Calculated properties

1. amorphous Al2O3 with 7.2 OH per 100 Å² of surface, reaction PH3 → PH2* + H* (with the H going to the surface's O), 1.11 nm² cell, gas at 10 Pa: transition-state theory on ωB97M-V//r2SCAN+rVV10 (remark: r2SCAN+rVV10 missed its lab check on sticking probabilities; includes a surface proton's move; one patch of a glass that a learned potential made; other bonds change too; the slab has a lower form) Arrhenius parameter E_a for the rate constant from the adsorbed state at 250 °C 1.42 eV, lg(k/s⁻¹) for the reaction starting from the adsorbed state, 250 °C -1.4, lg(r_f / s⁻¹) per site, reverse reaction excluded, T = 250 °C -8.1
2. gas-phase reaction Ta(NtBu)(NEt2)3 + H2 → Ta(NtBu)H(NEt2)2 + HNEt2: ωB97M(2)//PBE0-D3(BJ) (remark: not checked against measurements) H_TS − ΣH(separated reactants) at 298 K, one step 107.4 kJ mol⁻¹
3. gaseous AsH(OMe), name: hydrido(methoxo)arsenic: binary-encounter-Bethe (BEB) theory on Hartree-Fock orbitals with an ωB97M-V threshold (remark: not checked against measurements) maximum of the total ionization cross section σ_ion(E) for electron collisions 8.38 Å², peak position of the electron-impact ionization cross section 72 eV
4. substitutional H on an O site in amorphous indium zinc oxide (In/Zn = 1/3), Fermi level at the conduction band minimum, against ½O2 and ½H2: DFT-r2SCAN (remark: a learned potential made the glass; not checked against measurements; some of its traps are shallow in r2SCAN, and may ionise in a larger cell) SD of E_form over sites (charge state -1) 0.40 eV
5. amorphous In-Ga-O with In:Ga = 3:1, hydroxyl's O at an O vacancy holding two H (charge +2): LAK ΔSCF on r2SCAN geometries (remark: a learned potential made the glass; without the cell's charged background, about 0.2 eV higher per unit of positive charge; some sites include a lasting rearrangement of the glass) average O 1s chemical shift from the mean oxygen binding energy in the defect-free film (4 sites) 1.87 eV, O 1s core-level shift (CLS) from the mean O 1s BE of the defect-free film, minimum across 4 sites 1.45 eV, highest of 4 site-resolved oxygen 1s binding-energy shifts, with the oxygen mean in the defect-free film taken as zero 2.56 eV
6. orthorhombic ZrO2 (#29), Cu interstitial: DFT-HSE06 (remark: this charge state isn't settled) nearest-neighbour Cu–O distance, charge state -2 2.03 Å, nearest-neighbour Cu–O distance, charge state -3 2.01 Å
7. am-SiO2 with a surface concentration of 4.1 Si-CH3 moieties per nm², C atom (in C6H10; bonded to 3 H and C; one of 2 alike) of reacted 3-hexyne (turned into C7H13 (with CH3 from the slab, on Si)), coverage 0.69 per nm²: r2SCAN ΔSCF on r2SCAN+rVV10 geometries (remark: its lab check passed, but had no case like this; one small patch, and a learned potential made the glass; other products may be lower) E_B(C 1s) (adsorbate-free surface E_vac = 0, calibrated to one experimental line) 289.34 eV
8. Si* on Al-terminated Al3Ti(110) (* = surface-bound atom): RPBE//rev-vdW-DF2 (remark: the same calculation in rev-vdW-DF2 missed its lab check) energy of formation from SiH4(g) and H2(g) -0.10 eV